First-principles data

Calculations on the H_i–S_Ru defect pair in Ru (P63/mmc) (96-atom host supercell) with r2SCAN yield a H-S distance (in the most stable configuration found) of 2.42 Å.